Simulation summary

Q: What does DFT (PBEsol) give for rhombohedral V2BiTaLi4O12 in R3, #146 ((0001)-plane biaxial strain: +1.6%)?
A: The strain-induced change in total energy is 3.277 meV per atom and the average in-plane stress (tensile positive) is 3.221 GPa.

Task: estimate the MACE-MPA-0 (machine-learned potential) result for orthorhombic Ni6PtFe in Pmm2, #25 ((001)-plane biaxial strain: -1.5%).
Answer: strain-induced change in total energy 5.910 meV per atom and average in-plane stress (tensile positive) -5.505 GPa

Task: estimate the PW91 result for zinc-blende BP in F-43m (+0.8% biaxial strain in the (001) plane).
Answer: strain-induced change in total energy 1.446 meV per atom and average in-plane stress (tensile positive) 2.981 GPa

Q: What does MACE-MPA-0 (machine-learned potential) give for wurtzite InN ((11-20)-plane biaxial strain: -2.4%)?
A: The strain-induced change in total energy is 10.85 meV per atom and the average in-plane stress (tensile positive) is -4.428 GPa.

Q: What does PET-OMAD-S (machine-learned potential) give for La2ReO5 in I4/m (-0.5% uniaxial strain along [110])?
A: The strain-induced change in total energy is 0.209 meV per atom and the uniaxial stress (tension positive) is -0.891 GPa.

Q: What does PET-MAD-S 1.6 (machine-learned potential) give for monoclinic Pb2O3 in P21/c, #14 (under uniaxial strain of +1.2% in the [100] direction)?
A: The strain-induced change in total energy is 0.792 meV per atom and the uniaxial stress (tension positive) is 1.353 GPa.

Q: What does PET-OMat-S (machine-learned potential) give for MnP-type FeP in Pnma (+1.5% biaxial strain in the (001) plane)?
A: The strain-induced change in total energy is 6.001 meV per atom and the average in-plane stress (tensile positive) is 5.468 GPa.

Task: estimate the GFN1-xTB (tight binding) result for orthorhombic NiCo2Si6 in Immm, #71 (+1.5% [001] uniaxial strain, lateral dimensions fixed).
Answer: strain-induced change in total energy 2.014 meV per atom and uniaxial stress (tension positive) 2.770 GPa

Task: estimate the PET-MAD-S 1.6 (machine-learned potential) result for BaZrIn6 in P4/mmm (+2% uniaxial strain along [001]).
Answer: strain-induced change in total energy 1.882 meV per atom and uniaxial stress (tension positive) 1.176 GPa

Task: estimate the CHGNet 0.3.0 (machine-learned potential) result for trigonal GaInP2 in P3m1, #156 (under uniaxial strain of +2% in the [0001] direction).
Answer: strain-induced change in total energy 1.268 meV per atom and uniaxial stress (tension positive) 0.862 GPa

Task: estimate the CHGNet 0.3.0 (machine-learned potential) result for hexagonal NbNaS2 in P63/mmc, #194 ((11-20)-plane biaxial strain: -1.5%).
Answer: strain-induced change in total energy 2.309 meV per atom and average in-plane stress (tensile positive) -1.370 GPa

Task: estimate the PET-OMat-S (machine-learned potential) result for CoNi3Ge2Si2 in Pm (+2.25% biaxial strain in the (001) plane).
Answer: strain-induced change in total energy 8.683 meV per atom and average in-plane stress (tensile positive) 4.579 GPa

Task: estimate the GFN1-xTB (tight binding) result for CuAu-ordered Ga2PAs in P-4m2, #115 ((001)-plane biaxial strain: -1.6%).
Answer: strain-induced change in total energy 3.844 meV per atom and average in-plane stress (tensile positive) -1.679 GPa

Q: What does MACE-MPA-0+D3(BJ) (machine-learned potential) give for hexagonal HgO (biaxially strained by +1.5% in the (0001) plane, cell otherwise fixed)?
A: The strain-induced change in total energy is 1.827 meV per atom and the average in-plane stress (tensile positive) is 1.099 GPa.

Task: estimate the DFT (PBEsol) result for SnZrO3 in R3m (+1% biaxial strain in the (0001) plane).
Answer: strain-induced change in total energy 2.227 meV per atom and average in-plane stress (tensile positive) 2.624 GPa

Task: estimate the DFT (LDA) result for monoclinic Mg10GeBi in C2, #5 ((001)-plane biaxial strain: +0.8%) (remark: doubtful).
Answer: strain-induced change in total energy 0.714 meV per atom

Task: estimate the PET-MAD-S 1.6+D3(BJ) (machine-learned potential) result for a sheet of ZrSnS4 (+1.5% uniaxial strain in its plane, at right angles to a shortest lattice vector).
Answer: strain-induced change in total energy 1.513 meV per atom and uniaxial stress (tension positive) 0.854 N/m

Q: What does DFT (PBE) give for rhombohedral Hg5SSe4 in R3m, #160 (under uniaxial strain of +1% in the [0001] direction)?
A: The strain-induced change in total energy is 0.519 meV per atom and the uniaxial stress (tension positive) is 0.554 GPa.

Q: What does CHGNet 0.3.0 (machine-learned potential) give for monoclinic VTa3O8 in P2/m, #10 ((001)-plane biaxial strain: -2%)?
A: The strain-induced change in total energy is 3.121 meV per atom and the average in-plane stress (tensile positive) is -2.028 GPa.

Task: estimate the EAM (force field) result for trigonal Pd3Co11 in P3m1, #156 ((0001)-plane biaxial strain: -2.4%).
Answer: strain-induced change in total energy 14.87 meV per atom and average in-plane stress (tensile positive) -8.690 GPa

Task: estimate the GFN1-xTB (tight binding) result for monoclinic AlGa4InN6 in Cm, #8 (under uniaxial strain of +2% in the [100] direction).
Answer: strain-induced change in total energy 2.017 meV per atom and uniaxial stress (tension positive) 2.411 GPa

Q: What does PET-OMat-S+D3(BJ) (machine-learned potential) give for cubic MgO in Fm-3m, #225 ((111)-plane biaxial strain: +4.5%)?
A: The strain-induced change in total energy is 42.29 meV per atom and the average in-plane stress (tensile positive) is 15.05 GPa.

Q: What does SevenNet-l3i5 (machine-learned potential) give for rhombohedral SnIn5 in R32, #155 ((0001)-plane biaxial strain: +1%) (remark: doubtful: it relaxed to a cell whose proportions differ from the given one's by over 8%)?
A: The strain-induced change in total energy is 0.466 meV per atom and the average in-plane stress (tensile positive) is 0.241 GPa.

Q: What does DFT (PBE) give for a 2D sheet of WS2 (both in-plane lattice constants changed by +3%)?
A: The strain-induced change in total energy is 28.67 meV per atom and the avg. in-plane σ2D (tension > 0) is 4.943 N/m.

Q: What does MACE-MPA-0 (machine-learned potential) give for orthorhombic PtRu5NbTa in Pmm2, #25 ((001)-plane biaxial strain: -1%)?
A: The strain-induced change in total energy is 3.850 meV per atom and the average in-plane stress (tensile positive) is -4.134 GPa.

Task: estimate the PET-OMat-S (machine-learned potential) result for chalcopyrite GaAgSe2 (+1.6% [100] uniaxial strain, lateral dimensions fixed).
Answer: strain-induced change in total energy 1.371 meV per atom and uniaxial stress (tension positive) 1.053 GPa

Task: estimate the PET-MAD-S 1.6 (machine-learned potential) result for monoclinic Ga6AsSb5 in Cm, #8 ((001)-plane biaxial strain: +1%).
Answer: strain-induced change in total energy 1.892 meV per atom and average in-plane stress (tensile positive) 1.077 GPa

Q: What does DFT (PBE) give for monoclinic SnBaP2O8 in C2/m, #12 (under uniaxial strain of +0.8% in the [001] direction)?
A: The strain-induced change in total energy is 0.304 meV per atom and the uniaxial stress (tension positive) is 0.822 GPa.

Task: estimate the Tersoff (force field) result for rhombohedral GeSi3 in R3m, #160 ((0001)-plane biaxial strain: +2%).
Answer: strain-induced change in total energy 10.37 meV per atom and average in-plane stress (tensile positive) 3.915 GPa

Task: estimate the SevenNet-l3i5 (machine-learned potential) result for tetragonal Li2NaF3 in I4/mmm, #139 (+2% [001] uniaxial strain, lateral dimensions fixed).
Answer: strain-induced change in total energy 1.168 meV per atom and uniaxial stress (tension positive) 1.738 GPa

Q: What does MACE-MPA-0 (machine-learned potential) give for Y2O3 in P21/m (+0.75% biaxial strain in the (010) plane)?
A: The strain-induced change in total energy is 1.565 meV per atom and the average in-plane stress (tensile positive) is 2.346 GPa.

Task: estimate the MACE-MPA-0 (machine-learned potential) result for tetragonal SnRuSr2O6 in I4/m, #87 (+2.4% [100] uniaxial strain, lateral dimensions fixed) (remark: not the ground state).
Answer: strain-induced change in total energy 4.772 meV per atom and uniaxial stress (tension positive) 4.714 GPa